When an O atom (of a hydroxyl; neighbours In at 2.28 Å (which has 6 O), In at 2.30 Å (6 O), In at 2.31 Å (6 O); H at 0.977 Å; 0.98 Å from the defect) at interstitial H (charge +1; as a hydroxyl; nearest metals In at 2.6 Å, Zn at 2.7 Å, In at 2.7 Å, Ga at 2.7 Å and In at 2.8 Å) in In-Ga-Zn oxide (amorphous, 3:1:1 metal atomic ratio) (1 eV broadening, energies calibrated against the measured ZnO peak) is calculated with LAK with a full core hole on r2SCAN geometries (remark: not checked against measurements; a learned potential made the glass), the peak cross-section of the O K-edge absorption (1st of 2 peaks) is 1.64 Mb and the peak cross-section of the O K-edge absorption (2nd of 2 peaks) is 0.90 Mb. We ran r2SCAN with a full core hole on an O atom (neighbours Zn at 1.91 Å (which has 4 O), Zn at 1.96 Å (5 O), Zn at 1.99 Å (5 O), Zn at 2.07 Å (4 O)) in InGaZnO4 in the amorphous phase (undefected host, quenched structure no. 6, broadening width 1 eV, energies corrected to reproduce the experimental peak in ZnO) (remark: not checked against measurements; a learned potential made the glass) and found that its peak cross-section of the O K-edge absorption (1st of 3 peaks) is 1.14 Mb, its peak cross-section of the O K-edge absorption (2nd of 3 peaks) is 0.59 Mb and its peak cross-section of the O K-edge absorption (3rd of 3 peaks) is 0.59 Mb. We ran r2SCAN with a full core hole on an O atom (neighbours Ga at 1.88 Å (which has 4 O), In at 2.05 Å (5 O), In at 2.06 Å (5 O); 2.43 Å from the defect) at an O vacancy (charge 0; the missing O was bonded to 3 In and 1 Zn; nearest metals Zn at 1.8 Å, In at 2.1 Å, In at 2.6 Å, In at 2.7 Å and Ga at 3.1 Å) in In-Ga-Zn oxide (amorphous, 4:2:3 metal atomic ratio) (1 eV broadening, energies calibrated against the measured ZnO peak) (remark: not checked against measurements; a learned potential made the glass) and found that its peak cross-section of the O K-edge absorption (1st of 5 peaks) is 0.70 Mb, its peak cross-section of the O K-edge absorption (2nd of 5 peaks) is 0.88 Mb, its peak cross-section of the O K-edge absorption (3rd of 5 peaks) is 0.71 Mb, its peak cross-section of the O K-edge absorption (4th of 5 peaks) is 0.69 Mb and its peak cross-section of the O K-edge absorption (5th of 5 peaks) is 0.50 Mb. We ran LAK with a full core hole on r2SCAN geometries on an O atom (neighbours Ga at 1.90 Å (which has 4 O), Zn at 1.99 Å (4 O), In at 2.23 Å (6 O), In at 2.27 Å (5 O)) in In-Ga-Zn oxide (amorphous, 2:1:2 metal atomic ratio) (sample from quench run 4, no defects, structurally rearranged to lower energy, line broadening of 1 eV, absolute energy scale set by the measured peak of ZnO) (remark: not checked against measurements; a learned potential made the glass) and found that its peak cross-section of the O K-edge absorption (1st of 2 peaks) is 0.97 Mb and its peak cross-section of the O K-edge absorption (2nd of 2 peaks) is 1.08 Mb. When an O atom (neighbours Ga at 1.86 Å (which has 4 O), In at 2.13 Å (5 O), In at 2.23 Å (5 O), In at 2.31 Å (6 O); 2.62 Å from the defect) at an O vacancy (charge +2; the missing O was bonded to 1 In and 2 Ga; nearest metals Ga at 2.0 Å, In at 2.4 Å, Ga at 2.6 Å, Zn at 2.6 Å and In at 3.2 Å) in In-Ga-Zn oxide (amorphous, 1:2:1 metal atomic ratio) (1 eV broadening, energies calibrated against the measured ZnO peak) is calculated with LAK with a full core hole on r2SCAN geometries (remark: not checked against measurements; a learned potential made the glass; includes a lasting rearrangement of the glass), the peak cross-section of the O K-edge absorption (1st of 2 peaks) is 0.95 Mb and the peak cross-section of the O K-edge absorption (2nd of 2 peaks) is 0.84 Mb. We ran r2SCAN with half a core hole on an O atom (neighbours Zn at 2.03 Å (which has 4 O), Zn at 2.11 Å (4 O), In at 2.11 Å (6 O), In at 2.32 Å (6 O)) in In-Ga-Zn oxide (amorphous, 1:1:2 metal atomic ratio) (undefected host, quenched structure no. 4, broadening width 1 eV, energies corrected to reproduce the experimental peak in ZnO) (remark: not checked against measurements; a learned potential made the glass) and found that its peak cross-section of the O K-edge absorption (1st of 4 peaks) is 1.11 Mb, its peak cross-section of the O K-edge absorption (2nd of 4 peaks) is 1.07 Mb, its peak cross-section of the O K-edge absorption (3rd of 4 peaks) is 0.76 Mb and its peak cross-section of the O K-edge absorption (4th of 4 peaks) is 0.42 Mb. We ran r2SCAN with a full core hole on an O atom (neighbours In at 2.09 Å (which has 6 O), In at 2.13 Å (5 O), In at 2.13 Å (5 O)) in amorphous In-Ga oxide (In:Ga = 3:1) (defect-free, quenched sample 1, rearranged to a lower form, 1 eV broadening, energy scale calibrated to ZnO's measured peak) (remark: not checked against measurements; a learned potential made the glass) and found that its peak cross-section of the O K-edge absorption (1st of 3 peaks) is 0.89 Mb, its peak cross-section of the O K-edge absorption (2nd of 3 peaks) is 0.88 Mb and its peak cross-section of the O K-edge absorption (3rd of 3 peaks) is 0.41 Mb. When an O atom (neighbours Ga at 1.86 Å (which has 4 O), Ga at 1.91 Å (4 O), Zn at 2.06 Å (4 O)) in In-Ga-Zn oxide (amorphous, 1:1:4 metal atomic ratio) (undefected host, quenched structure no. 3, broadening width 1 eV, energies corrected to reproduce the experimental peak in ZnO) is calculated with LAK with a full core hole on r2SCAN geometries (remark: not checked against measurements; a learned potential made the glass), the peak cross-section of the O K-edge absorption (1st of 2 peaks) is 1.05 Mb and the peak cross-section of the O K-edge absorption (2nd of 2 peaks) is 1.22 Mb. We ran r2SCAN with a full core hole on an O atom (of a hydroxyl; neighbours Zn at 1.98 Å (which has 4 O), In at 2.28 Å (5 O); H at 0.987 Å; 0.99 Å from the defect) at interstitial H (charge +1; as a hydroxyl; nearest metals Zn at 2.3 Å, In at 2.7 Å, Zn at 2.7 Å, Zn at 2.8 Å and In at 2.8 Å) in a-In-Zn-O (cation ratio In:Zn = 1:3) (1 eV broadening, energies calibrated against the measured ZnO peak) (remark: not checked against measurements; a learned potential made the glass) and found that its peak cross-section of the O K-edge absorption (1st of 2 peaks) is 0.69 Mb and its peak cross-section of the O K-edge absorption (2nd of 2 peaks) is 1.46 Mb. When an O atom (neighbours Zn at 1.96 Å (which has 4 O), Zn at 2.02 Å (4 O), In at 2.26 Å (5 O), In at 2.27 Å (6 O); 2.52 Å from the defect) at an O vacancy (charge +2; the missing O was bonded to 2 In and 1 Zn; nearest metals In at 2.1 Å, Zn at 2.2 Å, In at 2.3 Å, Zn at 2.9 Å and In at 2.9 Å) in a-In-Zn-O (cation ratio In:Zn = 1:1) (1 eV broadening, energies calibrated against the measured ZnO peak) is calculated with r2SCAN with a full core hole (remark: not checked against measurements; a learned potential made the glass), the peak cross-section of the O K-edge absorption (1st of 3 peaks) is 1.02 Mb, the peak cross-section of the O K-edge absorption (2nd of 3 peaks) is 0.91 Mb and the peak cross-section of the O K-edge absorption (3rd of 3 peaks) is 0.40 Mb. When an O atom (neighbours Ga at 2.02 Å (which has 6 O), In at 2.17 Å (6 O), In at 2.19 Å (6 O), In at 2.22 Å (6 O)) in In-Ga-Zn oxide (amorphous, 3:1:2 metal atomic ratio) (undefected host, quenched structure no. 3, broadening width 1 eV, energies corrected to reproduce the experimental peak in ZnO) is calculated with LAK with a full core hole on r2SCAN geometries (remark: not checked against measurements; a learned potential made the glass), the peak cross-section of the O K-edge absorption (1st of 2 peaks) is 0.77 Mb and the peak cross-section of the O K-edge absorption (2nd of 2 peaks) is 1.13 Mb. When an O atom (neighbours Zn at 1.99 Å (which has 5 O), In at 2.16 Å (5 O), In at 2.18 Å (6 O), In at 2.28 Å (5 O)) in In-Ga-Zn oxide (amorphous, 5:1:3 metal atomic ratio) (undefected host, quenched structure no. 3, broadening width 1 eV, energies corrected to reproduce the experimental peak in ZnO) is calculated with r2SCAN with a full core hole (remark: not checked against measurements; a learned potential made the glass), the peak cross-section of the O K-edge absorption (1st of 3 peaks) is 0.97 Mb, the peak cross-section of the O K-edge absorption (2nd of 3 peaks) is 0.72 Mb and the peak cross-section of the O K-edge absorption (3rd of 3 peaks) is 0.76 Mb. We ran LAK with a full core hole on r2SCAN geometries on an O atom (neighbours Zn at 1.98 Å (which has 5 O), In at 2.02 Å (5 O), In at 2.15 Å (6 O); 3.02 Å from the defect) at an O vacancy (charge 0; the missing O was bonded to 2 In and 1 Ga; nearest metals Ga at 1.6 Å, In at 1.9 Å, In at 2.6 Å, Zn at 2.7 Å and Zn at 2.9 Å) in amorphous In-Ga-Zn oxide (In:Ga:Zn = 2:1:1) (1 eV broadening, energy scale calibrated to ZnO's measured peak) (remark: not checked against measurements; a learned potential made the glass) and found that its peak cross-section of the O K-edge absorption (1st of 4 peaks) is 0.69 Mb, its peak cross-section of the O K-edge absorption (2nd of 4 peaks) is 0.69 Mb, its peak cross-section of the O K-edge absorption (3rd of 4 peaks) is 0.57 Mb and its peak cross-section of the O K-edge absorption (4th of 4 peaks) is 0.63 Mb. When an O atom (neighbours In at 2.08 Å (which has 5 O), Ga at 2.09 Å (5 O), In at 2.12 Å (5 O), Zn at 2.14 Å (5 O)) in In-Ga-Zn oxide (amorphous, 5:1:6 metal atomic ratio) (undefected host, quenched structure no. 4, broadening width 1 eV, energies corrected to reproduce the experimental peak in ZnO) is calculated with r2SCAN with half a core hole (remark: not checked against measurements; a learned potential made the glass), the peak cross-section of the O K-edge absorption (1st of 3 peaks) is 1.12 Mb, the peak cross-section of the O K-edge absorption (2nd of 3 peaks) is 0.91 Mb and the peak cross-section of the O K-edge absorption (3rd of 3 peaks) is 0.45 Mb. We ran LAK with a full core hole on r2SCAN geometries on an O atom (neighbours Ga at 1.85 Å (which has 4 O), Ga at 1.87 Å (4 O), Zn at 2.02 Å (4 O)) in In-Ga-Zn oxide (amorphous, 1:3:2 metal atomic ratio) (sample from quench run 1, no defects, structurally rearranged to lower energy, line broadening of 1 eV, absolute energy scale set by the measured peak of ZnO) (remark: not checked against measurements; a learned potential made the glass) and found that its peak cross-section of the O K-edge absorption (1st of 2 peaks) is 1.45 Mb and its peak cross-section of the O K-edge absorption (2nd of 2 peaks) is 0.40 Mb. We ran r2SCAN with half a core hole on an O atom (neighbours In at 2.12 Å (which has 6 O), In at 2.19 Å (6 O), In at 2.20 Å (6 O)) in In-Ga-Zn oxide (amorphous, 10:1:1 metal atomic ratio) (undefected host, quenched structure no. 1, broadening width 1 eV, energies corrected to reproduce the experimental peak in ZnO) (remark: not checked against measurements; a learned potential made the glass) and found that its peak cross-section of the O K-edge absorption (1st of 2 peaks) is 1.11 Mb and its peak cross-section of the O K-edge absorption (2nd of 2 peaks) is 0.84 Mb.